According to DFT-LDA, Ba2MoO6Sr (space group Fm-3m) (remark: doubtful) has a hole effective mass (harmonic mean over directions) of 1.738 m_0.
According to GGA-PBEsol, CaGa2SSe3 (space group P1) (remark: doubtful) has a hole effective mass (harmonic mean over directions) of 1.221 m_0.
According to r²SCAN+D3(BJ), C14H18Au2Cl4N2 (space group C2/m) (+1.5% biaxial strain in the (001) plane, other dimensions held) (remark: doubtful) has a hole effective mass (harmonic mean over directions) of 1.643 m_0.
According to r²SCAN+D3(BJ), ordered SnS1.5Se0.5 (space group C2/m) (remark: doubtful) has a hole effective mass (harmonic mean over directions) of 0.733 m_0.
According to HISS, Ba3MgTa2O9 (space group P-3m1) (at 9 GPa) (remark: doubtful) has a hole effective mass (harmonic mean over directions) of 1.178 m_0.
At the GGA-PBEsol level, Mg2HgS2Te (space group Cmc21) shows a hole effective mass (harmonic mean over directions) of 0.410 m_0.
At the BEEF-vdW level, CaSn2Te3 (space group P-3m1) shows a hole effective mass (harmonic mean over directions) of 0.159 m_0, a Voigt–Reuss–Hill shear modulus of 22.69 GPa, a VRH Young's modulus of 56.26 GPa, an elastic stiffness coefficient c11 of 64.01 GPa and an elastic stiffness coefficient c12 of 17.13 GPa.
At the GGA-PBEsol level, ordered In0.5Ga0.5P0.5As0.5 (space group Pmm2) ((001) biaxial strain, ε = -0.8%) shows a hole effective mass (harmonic mean over directions) of 0.071 m_0, a ΔE vs. the undeformed cell of 1.022 meV/atom and a mean in-plane normal stress in the tension-positive convention of -0.816 GPa.